## Sb4Se3 (R-3m), ε_[1-100] = +2%, uniaxial
rev-vdW-DF2 results
cell volume per atom: 29.4 Å³ per atom